DFT results

[r²SCAN] zirconium yttrium selenide (Zr2YSe4) (space group P2/m, No. 10): Y-site bond length averaged over the 6 nearest neighbours = 2.845 Å
[PBEsol] VFeCoRh intermetallic (space group Pmmm, No. 47) (remark: doubtful): magnetocrystalline anisotropy energy (MAE, easy axis positive) = -0.018 meV per atom
[PET-MAD-S 1.6 (machine-learned potential)] Cd3SnS3Se (space group P4/mmm): Hill-averaged shear modulus G_H = 30.70 GPa, E_Hill = 79.75 GPa, C11 = 120.0 GPa, C12 = 41.14 GPa, C13 = 39.88 GPa, C33 = 113.7 GPa
[LAK] Sc2RuAu intermetallic (space group Fm-3m, No. 225): D(E) averaged from about 0.2 eV below to about 0.2 eV above E_F = 0.565 states/eV per atom, avg. Fermi velocity v_F = 5.825 10⁵ m/s